Computed values

Task: estimate the rev-vdW-DF2 result for CpH adsorbed on Al/Cu-terminated θ-CuAl2(101).
Answer: d$_{min}$(C–Cu), adsorbate C to surface Cu 2.27 Å, d$_{min}$(C–Al), adsorbate C to surface Al 2.04 Å and r$_{max}$(C–C), adsorbate-internal bonds 1.55 Å

Task: estimate the rev-vdW-DF2 result for CH$_{2}$CC adsorbed on Al/Cu-terminated η2-CuAl(001) (axes b < c < a).
Answer: d$_{min}$(C–Cu), adsorbate C to surface Cu 1.95 Å, d$_{min}$(C–Al), adsorbate C to surface Al 1.95 Å, r$_{max}$(C–C), adsorbate-internal bonds 1.44 Å and r(C–H) within the adsorbate 1.10 Å